{"formula": "Nb3Mo3Al2", "sg": "R32", "xc": "DFT (r2SCAN)", "r2SCAN resistivity of a square wire of width 8 nm at 300 K, including any spin-orbit correction [μΩ cm]": 134.9, "Drude momentum relaxation time of electrons at 300 K in r2SCAN, with any spin-orbit coupling correction included [fs]": 4.5, "phonon contribution to the resistivity at 77 K from Ziman's formula with the r2SCAN functional and any spin-orbit coupling (SOC) correction [μΩ cm]": 17.08, "bare plasma frequency from the r2SCAN functional, after any correction for spin-orbit effects [eV]": 3.03, "d ln ρe-ph/dT at T = 300 K (r2SCAN, SOC-corrected where applicable) [% per K]": 0.366, "ratio of the largest to the smallest principal resistivity": 1.01}
{"formula": "La2CoIrO6", "sg": "P21/c", "case": "(010) facet", "xc": "DFT (r2SCAN)", "surface energy per unit area [J/m²]": 1.42}
{"formula": "CuHg2BSe4", "sg": "I-4", "xc": "HSE06 with spin-orbit coupling", "calculated bandgap energy [eV]": 0.66}
{"formula": "Ag2HgGeSeS3", "sg": "Cm", "case": "carriers: electrons", "xc": "hybrid DFT (HSE06)", "HSE06 minimum same-k energy spacing from the lowest conduction band to the next near the conduction band minimum (up to 5 eV) [eV]": 2.06}